[M − C3H5]⁺ formation by electron-impact dissociative ionization of gas-phase M = Rh(allyl)(CO)2, e⁻ + M → Rh(CO)2⁺ + allyl + 2 e⁻ was studied in CCSD(T)//ωB97X-D3(BJ) (remark: not checked against measurements; a ground state's spin is unsure), where its thermodynamic threshold energy at 0 K equals 11.27 eV. the transition state of the gas-phase abstraction Hf(N(CH3)2)3Cp + CH3 → Hf(CH3NCH2)(N(CH3)2)2Cp + CH4 (along the doublet reaction coordinate) was studied in ωB97X-D3(BJ), where its magnitude of the imaginary vibrational frequency equals 1306 cm-1, its Hirshfeld partial charge summed over the first reactant's atoms equals 0.07 e and its total spin population on the atoms of the first reactant equals 0.43. Within r2SCAN + harmonic transition-state theory, C_2O≡Si• near the interface of SiO2 on 3C-SiC(001) (0.8 Å into the 3C-SiC from interface 1, total charge +1, reaction: Si-H + H on an anion → bare Si + H2) (remark: one path at one site in one model; a higher saddle may be missing; only H's modes are counted; no tunnelling; the same calculation in HSE06 missed its lab check) is found to have a forward kinetic isotope effect, kH/kD, at 125 °C of 2.8, a forward kinetic isotope effect, kH/kD, at 400 °C of 1.8, a deuterium kinetic isotope effect (kH/kD) for the backward reaction at 125 °C of 1.0 and a deuterium kinetic isotope effect (kH/kD) for the backward reaction at 400 °C of 1.2. the Ti-decorated Σ5(001) twist GB in fcc-Al (boundary loaded with 1.25 solute atoms per nm²) was studied in r2SCAN (remark: this method missed its lab check), where its minimum segregation energy over all sites, relative to the most stable bulk Al site (negative if bound) equals -0.26 eV. PH3/H:4H-SiC(000-1), with each top-layer C bonded to a single H (not dissociated, surface concentration 1.02E14 cm-2) was studied in r2SCAN+rVV10, where its minimum nonbonded P(ads)···H(surf) distance equals 3.11 Å and its largest P-H bond length change upon adsorption equals 0.001 Å. Hf on Al's site next to La on Al's site in α-Al2O3 (R-3c) (charge +2, spin 1/2, about C1 symmetry, nucleus: Al with 6 O at 1.78 to 2.03 Å, 1.97 Å from the atom with the most spin) was studied in HSE06, where its aluminum-27 nuclear quadrupole coupling eQV_zz/h equals 5.34 MHz, its EFG asymmetry parameter η equals 0.83, its site spin magnetisation (Voronoi-cell integration) equals -0.007 electrons, its s-projected spin magnetization within the atom's PAW sphere equals -0.002 electrons, its PAW-sphere p spin population of the atom equals -0.003 electrons and its Nd↑ − Nd↓ in the atom's PAW sphere equals -0.002 electrons. Within harmonic transition-state theory on r2SCAN+rVV10//rev-vdW-DF2, the reaction AlH3(N(CH3)3)* → AlH3* + N(CH3)3* on Al-terminated Al3Ti(110) precovered with 10.0 Cl per nm² (supercell area of 1.4 nm²) (remark: the same calculation in rev-vdW-DF2 missed its lab check on clean surfaces' barriers; the layer has a lower arrangement that the search missed; the barrier may be too high, as the path starts above the reactants' lowest state; the saddle has no imaginary mode on a rigid slab; the surface itself rearranges; the layer rearranges into a higher form than its reference, and a lower one may exist; may include a further rebuilding of the surface; may be too fast, as any rise to the separated fragments isn't counted) is found to have a log10(sr) at 300 °C, with sr the reactive sticking coefficient without blocking by the layer of -10.6. Within r2SCAN + T-matrix and Boltzmann transport, Y on B's site in zinc-blende BP (F-43m) (charge +2, Y relaxed off the site, no free-carrier scattering, 1e20 defects/cm³) (remark: this method missed its lab check on dopants that give free carriers; rough, as its electronic state depends on the k-points; rough, as an atom is too loosely held to be harmonic; sensitive to a small gap between the defect's levels; its structure depends on the supercell's size) is found to have a mode-averaged phonon-defect scattering rate at ν = 1.5 THz of 0.94 ns⁻¹, a mode-averaged phonon-defect scattering rate at ν = 2 THz of 3.7 ns⁻¹, a mode-averaged phonon-defect scattering rate at ν = 3 THz of 250 ns⁻¹, a mode-averaged phonon-defect scattering rate at ν = 4 THz of 200 ns⁻¹, a mode-averaged phonon-defect scattering rate at ν = 6 THz of 120 ns⁻¹ and a mode-averaged phonon-defect scattering rate at ν = 8 THz of 190 ns⁻¹. Within HSE06, an N atom (bonded to 3 Si at 1.79 to 1.82 Å and 1 Se at 2.33 Å; bonded to the added Se; 3.4 Å into the amorphous Si3N4 from the interface) at an N dangling bond (backed by two Si) with Se in place of the N (charge +1; spin moment 1 μB; 5.5 Å into the amorphous Si3N4 from the interface) in a stack of SiO2 on the Si3N4 substrate (remark: one small model of the interface) is found to have a net charge on N from ground-state IAO population analysis of -1.00 e. a shorted Ga0.67Sc0.33N thin-film capacitor (wurtzite structure, (0001) orientation) with TiB2(0001) electrodes terminated by boron (8 cation layers, chemically ordered alloy with zigzag chains of the minority cation, AlB2-structured TiB2 strained to fit the film, single ferroelectric domain) was studied in PBEsol on r2SCAN+rVV10 geometries (remark: the same calculation in HSE06 missed its lab check; the electrode is strained by up to 5.3%; an electrode reconstructed; an interface reacted), where its electron barrier Φe at the interface with negative bound polarization charge equals 1.42 eV, its Schottky barrier for electrons ΦBn (P toward the contact) equals 2.28 eV, its hole injection barrier at the electrode from which the polarization points away equals 1.61 eV and its hole barrier height for polarization directed toward the interface equals 0.74 eV. An O atom (neighbours Ga at 1.79 Å (which has 3 O), Ga at 1.92 Å (5 O), Ga at 2.02 Å (5 O); 3.16 Å from the defect) at an O vacancy with one H 2.2 Å away (charge 0; as H on metal; the missing O was bonded to 2 Ga and 1 Zn; the metals nearest to the vacant site are Ga at 1.8 Å, Ga at 2.0 Å, Zn at 2.4 Å, Ga at 3.1 Å and Ga at 3.1 Å) in amorphous Ga-Zn oxide (Ga:Zn = 5:1) was studied in HSE06 on r2SCAN geometries (remark: not checked against measurements; a learned potential made the glass; this form is never the stable one in HSE06), where its isotropic component of the ¹⁷O hyperfine tensor equals -32.3 MHz, its smallest-magnitude principal value of the ¹⁷O hyperfine tensor equals -15.4 MHz, its intermediate-magnitude principal component of the oxygen-17 hyperfine interaction equals -16.3 MHz and its ¹⁷O hyperfine coupling Azz (largest-magnitude principal value) equals -65.3 MHz. Within PBEsol on rescaled r2SCAN geometries, a free-standing [110] nanowire (d = 0.84 nm) of tetragonal Ta2Si (#140) (30 atoms/cell, cell formula Ta20Si10, 300 K, I ∥ wire axis) (remark: not checked against measurements; partly reconstructed from the ideal cut) is found to have a ballistic conductance at E − EF = -0.2 eV of 1.87 G₀, a ballistic conductance at E − EF = -0.1 eV of 2.00 G₀, a ballistic conductance at E − EF = +0.1 eV of 2.52 G₀ and a ballistic conductance at E − EF = +0.2 eV of 1.90 G₀.